Calculated properties

formula  space group  case  method  remark  result
(10-10)-oriented Ti2Rh3Cu surface  No. 164  7.4 Å film  SOGGA  doubtful: it includes the strain energy of another functional's geometry  γ_surf 2.67 J m-2
(0 1 0)-oriented MgZn4Se4Te surface  No. 44  8.2 Å film  DFT-LDA  -  E_vac − E_CBM 3.97 eV
(1 0 0)-oriented RbO4Br surface  No. 62  4.7 Å film  N12-SX  -  ionization potential (IP) 8.89 eV
La2PdZn  P21/m  -  HSE06 hybrid DFT  -  density of states within about 0.4 eV of the Fermi energy 0.750 states/eV per atom
(1 1 0)-oriented TiPd surface  No. 123  21.7 Å film  WC  -  calculated bandgap 0.00 eV
Ta5Fe  P4/mmm  -  r²SCAN+rVV10  -  average volume per atom 16.7 A^3/atom
Sr3Pd6Sn3AsP2  No. 42  -  PET-MAD-S 1.6 (machine-learned potential)  -  transverse wave speed c_T in a polycrystalline solid 1.927 km/s; elastic Debye temperature θ_D 232.9 K
Mg11PbNb4Ir16  No. 139  -  DFT (PBEsol)  -  density of states within about 0.4 eV of the Fermi energy 0.201 states/eV per atom
(0 1 0)-oriented Cs2OsO2F4 surface  No. 12  6.3 Å film  vdW-DF-cx  doubtful: it includes the strain energy of another functional's geometry  γ_surf 0.41 J m-2
(1 0 1)-oriented Rb2PdBr4Cl2 surface  No. 139  17.6 Å film  HSE06 hybrid DFT  -  γ_surf 0.06 J m-2
ScGeTe  -  (100) slab, about 10 Å thick (on the ordered crystal's own axes)  BLYP  -  E_vac − E_F 4.10 eV
Cu4ZnAl3  No. 51  Sn_Al center (site 1 of 3), 1 in 12  r2SCAN meta-GGA  -  density of states within about 0.4 eV of the Fermi energy 0.205 states/eV per atom
NbMo5Pt2  No. 115  Pd_Pt center, 1 in 8  r2SCAN meta-GGA  -  ΔE_sub 0.89 eV
Sc3RuAg2  P4/mmm  neutral Sc vacancy (14-fold site), 24-atom cell, from the pure elements  r²SCAN+rVV10  -  E_f 2.01 eV
(1 0 0)-oriented TiNiGe2 surface  No. 129  7.4 Å film  HSE06 hybrid DFT  -  density of states within about 0.2 eV of the Fermi energy 0.570 states/eV per atom
Al12GeP7As2Sb2  No. 1  far pair  DFT-LDA  -  calculated largest E_g near the Fermi energy 0.514 eV; calculated energy gap between occupied and unoccupied states 0.000 eV
thoreaulite (Ta2SnO6)  -  Ga_Sn center, 1 in 4  HSE06 hybrid DFT  -  calculated largest E_g near the Fermi energy 1.731 eV; calculated energy gap between occupied and unoccupied states 1.731 eV; cell spin magnetic moment 1 μB; largest single-site spin moment (m_max) 0.191 μB
Y2Pt3ZnGa4  No. 21  Au_Pt center (4-fold site), 1 in 9  BLYP  -  density of states within about 0.4 eV of the Fermi energy 0.501 states/eV per atom
Co4AgAl5  P4/mmm  -  r2SCAN meta-GGA  -  heat of formation -0.43 eV per atom
CoAuSn2  P-3m1  -  DFT (PBEsol)  -  density of states within about 0.4 eV of the Fermi energy 0.593 states/eV per atom
(11-20)-oriented InAu2Sb surface  No. 187  4.3 Å film  MS-B86bl  doubtful: it includes the strain energy of another functional's geometry  γ_surf 0.55 J m-2
YScAlInN4  P2/m  -  HSE06 hybrid DFT  -  maximum zone-centre phonon frequency ω_max of the modelled cell 654.8 1/cm; excess enthalpy over a mechanical mixture of P2/m YSc2InN4 and P2/m YAl2InN4 15.90 meV/atom
SrCu2Si2  No. 139  -  r²SCAN+D3(BJ)-ATM+SOC  -  density of states within about 0.2 eV of the Fermi energy 0.307 states/eV per atom
VTa4NbC6  No. 164  -  rev-vdW-DF2  -  density of states within about 0.4 eV of the Fermi energy 0.369 states/eV per atom
(11-20)-oriented CsErS2 surface  No. 166  4.0 Å film  MACE-MPA-0 (machine-learned potential)  -  γ_surf 0.31 J m-2
GaAl4B3N8  Cm  -  PBEsol+D3(BJ)  -  calculated largest E_g near the Fermi energy 4.166 eV; calculated energy gap between occupied and unoccupied states 4.166 eV
Ir2Ni3Cu3Al8  No. 99  -  BLYP  -  density of states within about 0.4 eV of the Fermi energy 0.332 states/eV per atom
RuPtCuAl6  No. 99  -  DFT (PBEsol)  -  average volume per atom 16.8 A^3/atom
Ir3NiB3  No. 148  -  HSE06 hybrid DFT  -  density of states within about 0.4 eV of the Fermi energy 0.271 states/eV per atom
Co6HfZr2Si6  Fmmm  -  r²SCAN-L  doubtful: it includes the strain energy of another functional's geometry  heat of formation -0.71 eV per atom
(1 0 0)-oriented Hf2Te surface  No. 12  22.6 Å film  rev-vdW-DF2  -  E_vac − E_F 4.14 eV
AgSnBi  No. 216  Au_Ag center, 12.5% Au  DFT (PBEsol)  -  density of states within about 0.4 eV of the Fermi energy 0.386 states/eV per atom